Relaxed structures from a DFT study of an O vacancy near the interface of amorphous SiO2 on monolayer MoS2

They can include metastable forms and reference structures, such as a clean host or a free molecule. Learned potentials proposed many of the starting structures, and made any amorphous part.

A periodic cell (H8Mo16O85S32Si41, charge +1, net moment 1 μB), relaxed in HSE06+D3(BJ):
182
Lattice="12.6898 0 0 0 10.9897 0 0 0 22.2049" pbc="T T T"
S 0.652 0.136 1.565
S 3.821 0.141 1.56
S 6.995 0.139 1.555
S 10.174 0.132 1.56
S 2.24 2.889 1.561
S 5.413 2.883 1.558
S 8.588 2.881 1.555
S 11.762 2.886 1.555
S 0.658 5.637 1.563
S 3.822 5.627 1.56
S 7.003 5.624 1.553
S 10.182 5.63 1.563
S 2.245 8.381 1.591
S 5.41 8.38 1.556
S 8.592 8.388 1.555
S 11.753 8.38 1.567
Mo 0.657 1.969 3.097
Mo 3.828 1.972 3.096
Mo 7.001 1.969 3.094
Mo 10.173 1.97 3.091
Mo 2.242 4.717 3.104
Mo 5.412 4.714 3.093
Mo 8.591 4.711 3.091
Mo 11.761 4.72 3.093
Mo 0.649 7.463 3.106
Mo 3.83 7.454 3.099
Mo 7.009 7.461 3.081
Mo 10.169 7.463 3.097
Mo 2.241 10.22 3.106
Mo 5.41 10.217 3.094
Mo 8.578 10.208 3.093
Mo 11.759 10.21 3.105
S 0.654 0.142 4.642
S 3.828 0.147 4.636
S 6.995 0.139 4.631
S 10.156 0.133 4.62
S 2.242 2.882 4.637
S 5.415 2.885 4.633
S 8.589 2.883 4.631
S 11.762 2.895 4.614
S 0.649 5.631 4.642
S 3.832 5.626 4.638
S 7.005 5.631 4.623
S 10.168 5.628 4.628
S 2.243 8.38 4.638
S 5.426 8.37 4.609
S 8.576 8.374 4.624
S 11.751 8.377 4.64
H 4.859 8.834 6.738
H 10.494 0.978 7.008
H 11.835 6.628 7.137
O 11.381 1.284 7.201
O 4.555 9.397 7.457
H 10.163 8.176 7.618
O 9.591 8.959 7.618
O 10.951 3.923 7.738
O 11.083 6.606 7.734
O 0.667 2.785 7.993
O 7.159 9.818 7.967
Si 11.74 2.564 8.09
Si 5.631 10.078 8.431
O 5.244 0.652 8.586
Si 10.854 5.271 8.634
Si 8.388 9.026 8.673
O 3.124 2.224 8.89
O 9.37 5.371 9.244
O 7.932 7.566 9.205
Si 1.582 2.392 9.272
Si 4.572 1.792 9.482
O 5.581 3.036 9.526
O 6.655 5.34 9.506
O 11.442 2.23 9.678
O 12.026 5.173 9.75
Si 8.042 6.099 9.825
O 0.997 0.962 9.855
O 5.557 9.45 9.92
O 8.815 9.845 9.997
Si 5.583 4.442 10.304
O 4.078 5.016 10.257
O 1.319 3.509 10.445
O 1.722 6.099 10.368
Si 12.184 1.036 10.466
O 11.278 10.696 10.457
O 3.891 7.547 10.615
Si 0.62 4.954 10.686
O 4.352 1.383 11.038
Si 3.214 6.152 10.981
Si 9.731 10.667 10.987
O 9.179 1.208 11.085
Si 4.609 8.888 11.061
O 8.143 6.009 11.443
O 3.415 9.953 11.385
O 5.895 4.351 11.896
O 10.59 6.037 11.98
Si 3.745 0.371 12.109
O 12.407 1.372 12.064
O 9.274 3.632 12.145
Si 8.696 2.127 12.328
O 0.249 5.175 12.27
O 7.077 2.155 12.384
Si 9.224 5.251 12.358
O 5.52 8.707 12.389
O 9.702 10.031 12.482
O 3.127 5.991 12.601
O 2.34 0.965 12.666
O 12.472 7.801 12.714
Si 11.903 6.271 12.874
Si 0.964 8.862 12.905
Si 0.827 0.955 13.102
Si 6.159 3.292 13.073
O 4.774 0.04 13.303
Si 5.817 9.807 13.546
O 7.315 10.363 13.517
O 9.156 1.298 13.665
O 4.778 2.755 13.732
O 2.204 8.22 13.71
Si 8.881 10.676 13.734
O 0.484 10.309 13.823
O 9.004 5.491 13.926
Si 2.821 6.72 14.004
O 6.988 3.908 14.324
O 11.48 6.162 14.429
O 0.593 1.557 14.576
O 4.207 6.841 14.826
O 1.701 5.974 14.909
O 5.561 9.118 14.968
Si 9.983 6.061 15.065
O 9.393 10.043 15.108
O 2.926 3.793 15.233
Si 4.222 2.867 15.252
Si 0.48 0.142 15.384
O 9.277 7.448 15.484
O 3.834 1.403 15.804
Si 4.875 7.93 15.811
Si 6.904 3.687 15.926
Si 1.914 4.784 15.994
O 1.822 10.736 16.128
O 5.326 3.519 16.241
Si 9.257 8.88 16.215
O 11.892 0.09 16.287
O 10.11 5.059 16.318
O 7.678 2.323 16.355
O 0.609 3.916 16.435
O 3.699 8.579 16.71
O 7.563 4.888 16.789
O 6.005 7.344 16.823
Si 2.836 0.784 16.897
O 10.576 8.858 17.132
O 7.891 9.136 17.067
O 9.723 1.02 17.352
O 2.535 5.373 17.37
Si 9.034 4.857 17.512
O 1.951 1.938 17.578
Si 11.261 0.732 17.669
Si 8.516 2.023 17.717
Si 0.706 2.97 17.768
Si 6.73 8.339 17.902
O 12.068 2.092 18
O 3.632 10.926 17.99
Si 3.888 9.331 18.134
O 9.172 3.418 18.225
O 5.481 9.211 18.515
O 9.301 6.016 18.57
O 0.04 8.408 18.607
Si 11.226 9.007 18.607
H 7.051 0.671 18.772
O 11.375 10.619 18.842
O 7.58 1.458 18.898
O 1.069 3.935 19.006
Si 2.16 5.156 18.954
O 2.76 8.736 19.111
O 7.496 7.715 19.169
O 1.517 6.486 19.562
Si 8.967 7.184 19.634
Si 1.327 8.085 19.562
O 10.17 8.284 19.602
H 3.962 4.023 19.676
O 3.479 4.835 19.821
O 0.9 8.675 20.99
O 8.889 6.652 21.142
H 8.093 6.219 21.456
H 1.503 8.605 21.739

A periodic cell (H8Mo16O85S32Si41, charge +1, net moment 1 μB), relaxed in HSE06+D3(BJ):
182
Lattice="12.6898 0 0 0 10.9897 0 0 0 22.2049" pbc="T T T"
S 0.726 0.14 1.525
S 3.893 0.145 1.522
S 7.067 0.144 1.516
S 10.248 0.136 1.517
S 2.314 2.896 1.522
S 5.486 2.89 1.521
S 8.661 2.886 1.516
S 11.836 2.891 1.514
S 0.733 5.644 1.524
S 3.897 5.633 1.526
S 7.071 5.628 1.524
S 10.255 5.635 1.524
S 5.484 8.383 1.522
S 8.664 8.389 1.517
S 11.826 8.382 1.532
S 2.322 8.385 1.56
Mo 7.082 7.466 3.048
Mo 0.73 1.974 3.056
Mo 3.901 1.977 3.057
Mo 7.074 1.974 3.056
Mo 10.247 1.973 3.051
Mo 2.315 4.722 3.066
Mo 5.484 4.718 3.06
Mo 8.666 4.716 3.054
Mo 11.835 4.725 3.053
Mo 0.722 7.467 3.07
Mo 3.905 7.458 3.067
Mo 10.242 7.467 3.06
Mo 2.314 10.226 3.07
Mo 5.482 10.221 3.056
Mo 8.652 10.212 3.05
Mo 11.831 10.214 3.064
S 0.725 0.149 4.603
S 7.071 0.143 4.592
S 10.228 0.135 4.576
S 3.901 0.155 4.596
S 2.314 2.886 4.598
S 5.488 2.887 4.596
S 8.664 2.885 4.593
S 11.836 2.901 4.57
S 0.722 5.635 4.605
S 3.903 5.63 4.604
S 7.079 5.635 4.589
S 10.244 5.632 4.59
S 2.315 8.386 4.603
S 5.5 8.377 4.576
S 8.652 8.382 4.589
S 11.824 8.383 4.604
H 4.873 8.888 6.697
O 11.344 1.341 7.074
H 10.523 0.858 7.164
H 11.798 6.676 7.163
O 4.562 9.505 7.366
O 10.97 3.977 7.666
H 10.181 8.266 7.667
O 9.614 9.052 7.681
O 11.062 6.649 7.778
O 0.665 2.797 7.902
Si 11.733 2.594 7.995
O 7.149 9.822 7.994
Si 5.613 10.086 8.43
Si 10.839 5.277 8.627
O 5.272 0.659 8.654
Si 8.381 9.05 8.709
O 3.119 2.182 8.857
Si 1.565 2.361 9.182
O 9.351 5.339 9.239
O 7.963 7.56 9.18
Si 4.564 1.815 9.5
O 5.539 3.088 9.51
O 6.637 5.365 9.524
O 11.392 2.239 9.564
O 0.938 0.932 9.715
O 11.995 5.143 9.756
Si 8.04 6.101 9.819
O 5.47 9.359 9.864
O 8.753 9.841 10.068
Si 5.567 4.469 10.328
O 4.078 5.082 10.305
Si 12.144 1.065 10.376
O 1.309 3.467 10.363
O 1.671 6.057 10.419
O 11.219 10.735 10.41
Si 0.591 4.881 10.677
O 3.732 7.606 10.725
Si 3.154 6.16 11.038
Si 9.707 10.682 11.013
O 9.146 1.217 11.126
O 4.367 1.462 11.07
Si 4.538 8.927 11.075
O 8.136 6.032 11.438
O 3.416 10.056 11.398
O 12.456 1.476 11.926
O 5.899 4.336 11.918
O 10.571 5.956 12.012
Si 3.754 0.458 12.153
O 9.191 3.626 12.208
O 0.216 5.02 12.274
O 7.025 2.112 12.425
Si 8.645 2.109 12.378
Si 9.163 5.245 12.383
O 5.495 8.739 12.372
O 9.722 10.048 12.513
O 0.718 10.079 12.546
O 2.375 1.099 12.725
O 3.073 5.945 12.655
Si 0.829 0.709 12.836
O 12.484 7.624 12.806
Si 11.883 6.094 12.916
Si 6.12 3.268 13.099
O 4.804 0.074 13.322
Si 0.778 8.725 13.353
Si 5.8 9.802 13.559
O 7.324 10.292 13.578
O 9.11 1.283 13.715
O 4.723 2.752 13.739
O 2.195 8.166 13.803
Si 8.883 10.654 13.774
O 8.915 5.544 13.939
Si 2.805 6.643 14.073
O 0.312 0.903 14.358
O 6.949 3.848 14.372
O 11.446 5.973 14.465
O 4.198 6.763 14.873
O 1.662 5.914 14.968
O 5.488 9.084 14.958
Si 9.938 5.997 15.093
O 9.438 10.02 15.14
Si 4.157 2.802 15.258
O 2.846 3.709 15.256
O 9.365 7.429 15.546
Si 0.373 10.801 15.516
O 3.766 1.331 15.79
Si 4.861 7.887 15.83
Si 6.837 3.621 15.973
Si 1.866 4.708 16.043
O 1.825 10.586 16.109
O 5.255 3.44 16.262
O 10.001 4.962 16.322
Si 9.268 8.868 16.261
O 7.624 2.269 16.428
O 0.562 3.846 16.515
O 11.93 0.079 16.554
O 3.676 8.502 16.741
O 7.468 4.83 16.847
O 6.015 7.328 16.825
Si 2.788 0.686 16.884
O 7.878 9.109 17.067
O 10.548 8.889 17.232
O 2.531 5.298 17.394
O 9.697 0.998 17.507
Si 8.951 4.81 17.544
O 1.843 1.796 17.554
Si 8.452 1.982 17.793
Si 0.682 2.894 17.848
Si 11.226 0.724 17.881
Si 6.717 8.331 17.918
O 3.591 10.861 17.993
O 12.02 2.092 18.207
Si 3.865 9.271 18.157
O 9.094 3.392 18.296
O 5.447 9.152 18.543
O 9.259 5.998 18.558
O 0.01 8.413 18.662
Si 11.187 8.988 18.715
O 7.418 1.355 18.857
Si 2.174 5.114 18.984
O 11.293 10.591 19.044
O 1.152 3.838 19.067
O 2.736 8.678 19.138
O 7.48 7.713 19.191
O 1.459 6.432 19.54
Si 1.303 8.036 19.589
H 7.713 1.083 19.724
H 4.014 4.082 19.749
Si 8.927 7.132 19.66
O 10.151 8.208 19.684
O 3.506 4.884 19.858
O 0.899 8.595 21.034
O 8.821 6.543 21.143
H 7.995 6.181 21.47
H 1.531 8.541 21.761

A periodic cell (H8Mo16O85S32Si41), relaxed in HSE06+D3(BJ):
182
Lattice="12.6898 0 0 0 10.9897 0 0 0 22.2049" pbc="T T T"
S 11.862 2.891 1.549
S 0.754 0.142 1.556
S 3.925 0.146 1.553
S 7.098 0.145 1.552
S 10.275 0.138 1.552
S 2.342 2.896 1.553
S 5.517 2.89 1.554
S 8.691 2.886 1.552
S 0.76 5.643 1.555
S 3.927 5.633 1.556
S 7.101 5.626 1.558
S 10.282 5.636 1.556
S 2.349 8.387 1.583
S 5.515 8.385 1.552
S 8.694 8.394 1.552
S 11.854 8.383 1.561
Mo 0.759 1.976 3.088
Mo 3.93 1.978 3.088
Mo 7.104 1.974 3.091
Mo 10.276 1.972 3.089
Mo 2.343 4.723 3.096
Mo 5.513 4.718 3.093
Mo 8.695 4.716 3.089
Mo 11.863 4.726 3.086
Mo 0.752 7.469 3.098
Mo 3.934 7.46 3.094
Mo 7.112 7.467 3.079
Mo 10.271 7.468 3.092
Mo 2.343 10.227 3.098
Mo 5.513 10.222 3.089
Mo 8.683 10.214 3.088
Mo 11.859 10.216 3.095
S 0.754 0.149 4.633
S 7.099 0.144 4.628
S 10.261 0.135 4.615
S 3.929 0.157 4.626
S 2.343 2.889 4.629
S 5.516 2.888 4.63
S 8.694 2.886 4.63
S 11.866 2.901 4.607
S 0.752 5.637 4.635
S 3.931 5.633 4.634
S 7.108 5.636 4.623
S 10.273 5.634 4.625
S 2.344 8.387 4.631
S 5.529 8.376 4.607
S 8.681 8.381 4.622
S 11.854 8.384 4.634
H 4.851 8.858 6.773
O 11.309 1.415 7.113
H 11.911 6.755 7.336
H 10.72 0.726 7.419
O 4.568 9.571 7.35
O 10.996 4.016 7.715
H 10.18 8.266 7.686
O 9.614 9.053 7.673
O 11.091 6.686 7.829
O 0.68 2.855 7.978
O 7.158 9.85 7.964
Si 11.749 2.632 8.069
Si 5.628 10.141 8.418
O 5.277 0.715 8.623
Si 10.846 5.312 8.677
Si 8.381 9.082 8.706
O 3.122 2.24 8.938
O 9.336 5.378 9.228
O 7.968 7.603 9.214
Si 1.569 2.425 9.275
Si 4.59 1.856 9.52
O 5.552 3.14 9.506
O 11.406 2.267 9.627
O 6.621 5.428 9.555
O 0.95 0.987 9.779
O 11.966 5.18 9.832
Si 8.039 6.136 9.847
O 5.511 9.405 9.845
O 8.76 9.907 10.034
Si 5.549 4.515 10.342
O 4.056 5.112 10.3
O 1.287 3.531 10.449
O 1.657 6.109 10.404
O 11.228 10.768 10.41
Si 12.162 1.097 10.459
O 3.756 7.64 10.619
Si 0.575 4.957 10.756
Si 3.145 6.224 11.015
Si 4.542 8.956 11.029
Si 9.717 10.714 11.009
O 9.157 1.248 11.13
O 4.468 1.468 11.082
O 3.438 10.097 11.322
O 8.165 6.028 11.457
O 5.868 4.367 11.931
O 12.45 1.48 12.008
Si 3.759 0.474 12.127
O 10.583 6.061 12.101
O 9.271 3.643 12.2
O 0.221 5.158 12.341
O 5.481 8.735 12.335
Si 8.683 2.143 12.391
O 7.067 2.185 12.438
Si 9.211 5.263 12.408
O 0.775 10.085 12.539
O 9.704 10.052 12.491
O 2.392 1.161 12.631
O 3.087 6.044 12.626
Si 0.869 0.689 12.879
Si 11.891 6.225 13.035
Si 6.108 3.296 13.108
O 12.449 7.742 13.051
O 4.768 0.045 13.321
Si 5.788 9.793 13.527
O 7.3 10.325 13.517
O 9.119 1.28 13.716
O 4.729 2.709 13.722
Si 0.706 8.908 13.662
O 2.186 8.232 13.85
Si 8.863 10.652 13.751
O 8.895 5.477 13.963
Si 2.766 6.73 14.049
O 0.5 0.874 14.432
O 6.878 3.901 14.404
O 11.398 5.956 14.558
O 1.632 5.925 14.903
O 4.163 6.769 14.877
O 5.538 9.05 14.926
Si 9.879 5.959 15.137
O 9.369 9.965 15.106
Si 4.111 2.753 15.221
O 2.863 3.74 15.184
Si 0.392 10.551 15.408
O 9.223 7.374 15.549
O 3.644 1.293 15.714
Si 4.85 7.89 15.805
Si 6.778 3.582 15.989
Si 1.841 4.706 15.951
Si 9.212 8.827 16.235
O 5.207 3.327 16.275
O 1.728 10.555 16.326
O 7.607 2.232 16.363
O 0.546 3.813 16.381
O 9.918 4.94 16.381
O 11.851 10.897 16.375
O 3.696 8.563 16.71
O 5.983 7.319 16.829
Si 2.723 0.698 16.896
O 7.384 4.762 16.923
O 7.844 9.126 17.073
O 10.502 8.766 17.189
O 9.68 0.943 17.34
O 2.461 5.291 17.332
O 1.917 1.9 17.603
Si 8.877 4.735 17.6
Si 11.219 0.628 17.671
Si 8.444 1.895 17.72
Si 0.634 2.889 17.734
Si 6.693 8.318 17.909
O 12.01 2.003 17.999
O 3.646 10.932 17.983
Si 3.863 9.333 18.122
O 9.043 3.291 18.298
O 5.451 9.189 18.533
O 12.68 8.373 18.642
H 6.902 0.543 18.651
O 9.184 5.882 18.666
Si 11.164 8.947 18.652
O 7.498 1.261 18.862
Si 2.079 5.086 18.909
O 11.264 10.556 18.907
O 0.946 3.906 18.957
O 2.723 8.73 19.092
O 7.463 7.69 19.172
O 1.506 6.447 19.525
Si 1.308 8.047 19.547
H 3.865 3.91 19.558
O 10.141 8.17 19.648
Si 8.903 7.114 19.67
O 3.386 4.708 19.779
O 0.919 8.596 21.007
O 8.787 6.633 21.197
H 8.006 6.156 21.484
H 1.574 8.558 21.711

A periodic cell (H8Mo16O86S32Si41), relaxed in r2SCAN+rVV10:
183
Lattice="12.6898 0 0 0 10.9897 0 0 0 22.2049" pbc="T T T"
S 11.933 2.648 1.548
S 8.757 2.646 1.554
S 2.413 2.654 1.556
S 5.586 2.651 1.559
S 0.833 5.402 1.558
S 4 5.393 1.567
S 7.165 5.385 1.563
S 10.344 5.392 1.558
S 2.422 8.14 1.591
S 5.583 8.137 1.565
S 8.758 8.139 1.571
S 11.924 8.136 1.569
S 0.825 10.889 1.561
S 3.995 10.89 1.559
S 7.164 10.891 1.556
S 10.345 10.886 1.551
Mo 0.829 1.734 3.111
Mo 3.999 1.735 3.11
Mo 7.172 1.731 3.114
Mo 10.345 1.73 3.107
Mo 2.413 4.48 3.122
Mo 5.585 4.476 3.124
Mo 8.757 4.474 3.114
Mo 11.932 4.483 3.105
Mo 0.823 7.225 3.126
Mo 4.004 7.218 3.127
Mo 7.172 7.216 3.117
Mo 10.344 7.221 3.123
Mo 2.412 9.983 3.126
Mo 5.582 9.976 3.118
Mo 8.754 9.975 3.109
Mo 11.928 9.973 3.117
S 11.933 2.659 4.646
S 2.413 2.645 4.673
S 5.585 2.642 4.675
S 8.763 2.641 4.672
S 0.82 5.391 4.679
S 3.999 5.388 4.684
S 7.176 5.388 4.679
S 10.342 5.386 4.667
S 2.413 8.145 4.682
S 5.594 8.137 4.668
S 8.753 8.141 4.671
S 11.925 8.143 4.682
S 0.82 10.898 4.678
S 3.997 10.905 4.67
S 7.171 10.892 4.672
S 10.332 10.885 4.655
H 4.801 8.653 6.961
O 11.072 1.34 7.146
H 11.807 6.722 7.252
O 4.576 9.481 7.396
H 10.749 0.522 7.538
O 10.942 3.949 7.657
H 10.203 8.342 7.69
O 9.674 9.156 7.743
O 10.992 6.636 7.758
O 0.594 2.711 7.897
Si 11.653 2.549 8.043
O 7.167 9.854 8
Si 5.629 10.078 8.467
Si 10.805 5.254 8.617
O 5.24 0.642 8.661
Si 8.393 9.077 8.73
O 3.069 2.138 8.831
O 7.992 7.55 9.083
Si 1.517 2.325 9.188
O 9.309 5.296 9.216
O 5.484 3.117 9.418
Si 4.529 1.824 9.483
O 6.592 5.397 9.461
O 11.364 2.248 9.629
O 11.978 5.139 9.723
O 0.893 0.911 9.757
Si 8.011 6.104 9.773
O 5.535 9.323 9.892
O 8.709 9.806 10.134
O 4.027 5.112 10.232
O 1.289 3.467 10.335
Si 5.514 4.493 10.258
O 1.632 6.064 10.412
O 11.164 10.744 10.408
Si 12.113 1.065 10.456
Si 0.563 4.876 10.676
O 3.7 7.633 10.669
Si 3.122 6.186 11.019
Si 9.668 10.691 11.049
O 9.086 1.224 11.124
O 4.37 1.533 11.068
Si 4.515 8.938 11.068
O 3.434 10.122 11.295
O 8.09 6.07 11.39
O 5.848 4.353 11.846
O 12.407 1.474 11.995
O 10.537 5.969 11.965
Si 3.718 0.5 12.121
O 9.114 3.659 12.171
O 0.161 4.99 12.259
Si 9.122 5.284 12.347
O 6.951 2.127 12.39
Si 8.575 2.14 12.362
O 5.415 8.732 12.403
O 0.716 10.076 12.488
O 3.105 5.955 12.632
O 9.703 10.09 12.559
O 2.338 1.142 12.655
O 12.508 7.609 12.707
Si 0.81 0.666 12.876
Si 11.864 6.135 12.873
Si 6.038 3.292 13.045
O 4.753 0.098 13.305
Si 0.669 8.767 13.433
O 7.275 10.321 13.536
Si 5.746 9.826 13.562
O 9.033 1.34 13.717
O 4.636 2.784 13.685
O 2.188 8.219 13.664
Si 8.825 10.706 13.794
O 8.85 5.607 13.896
Si 2.757 6.735 14.01
O 6.865 3.896 14.313
O 0.408 0.872 14.416
O 11.391 6.01 14.421
O 1.575 6.002 14.874
O 4.117 6.835 14.896
O 0.028 9.266 14.852
Si 9.888 6.059 15.046
O 5.471 9.132 14.983
Si 4.042 2.848 15.199
O 2.776 3.818 15.189
O 9.338 10.107 15.184
O 9.311 7.493 15.513
Si 0.262 10.715 15.553
O 3.578 1.393 15.718
Si 6.742 3.683 15.918
Si 4.779 7.959 15.853
Si 1.776 4.811 15.962
O 5.162 3.463 16.208
O 9.914 5.013 16.275
Si 9.215 8.916 16.268
O 7.553 2.353 16.397
O 0.479 3.943 16.448
O 1.642 10.68 16.383
O 11.765 0.198 16.498
O 3.613 8.642 16.745
O 7.36 4.919 16.774
Si 2.667 0.816 16.924
O 5.91 7.391 16.883
O 7.822 9.139 17.084
O 10.49 8.932 17.245
O 2.432 5.429 17.316
Si 8.841 4.913 17.483
O 9.594 1.105 17.56
O 1.853 2.018 17.63
Si 11.151 0.832 17.84
Si 8.349 2.092 17.79
Si 0.597 3.035 17.816
Si 6.64 8.407 17.948
O 3.603 0.057 17.99
Si 3.817 9.447 18.143
O 11.952 2.202 18.179
O 8.966 3.52 18.289
O 9.156 6.146 18.451
O 5.394 9.279 18.555
O 12.629 8.521 18.725
Si 11.116 9.101 18.723
O 7.277 1.485 18.834
Si 2.097 5.245 18.91
O 0.982 4.051 19.017
O 11.227 10.706 19.027
O 2.676 8.886 19.143
O 7.396 7.818 19.249
H 4.013 4.208 19.431
O 1.488 6.585 19.54
Si 8.864 7.214 19.624
Si 1.275 8.183 19.597
H 7.574 1.121 19.67
O 3.443 4.915 19.741
O 10.058 8.335 19.7
O 8.793 6.423 21.022
O 0.901 8.697 21.082
H 8.89 6.945 21.826
H 1.585 8.629 21.759
